First-principles data

Q: What does RPBE//r2SCAN+rVV10 give for the etch step (*O)3SiF + HF(g) → (*O)2SiF2 + *OH (HF breaking the Si-O back bond; once the site has reacted with 1 HF) on α-quartz SiO₂(0001) with a bare, siloxane-reconstructed surface (1.44 nm² slab model) (remark: not checked against measurements)?
A: The adsorption energy E_ads before reaction (negative = exothermic) is -0.05 eV, the relative energy of the product (separated reactants = 0) is 0.45 eV and the ΔEr for the best of the sites examined (separated reactants to product) is -0.07 eV.

Task: estimate the rev-vdW-DF2//r2SCAN+rVV10 result for the etch step Br2(g) → Br (on a further H) + Br (on the site's own Ge and its neighbour Ge), with the surface's Ge-Ge (the named bond) and Ge-Ge and Ge-H parted, which frees HBr (the first reaction of Br2 near the Ge-Ge back bond of (*Ge)(*GeH)GeBr2; once the site has reacted with 1 HBr) on Ge(110), with one H on each top Ge atom (1.36 nm² cell) (remark: not checked against measurements).
Answer: E_ads before reaction (negative = bound) -0.50 eV and energy of reaction, separated reactants to product -1.15 eV

Q: What does HSE06-D3(BJ)//r2SCAN+rVV10 give for the etch step I(g) → I (on its neighbour Si), with the surface's Si-Si (the named bond) parted, and Si-H formed (the first reaction of I• near the Si-Si dimer bond of (*Si)2(*SiH)SiI) on Si(100)-(2×1):H with one H on each dimer atom (A = 1.18 nm² per surface cell) (remark: not checked against measurements; the gas has taken charge in one state, which semilocal DFT tends to put too low; without the halogen atom's spin-orbit coupling)?
A: The E_ads before reaction (negative = bound) is -0.54 eV.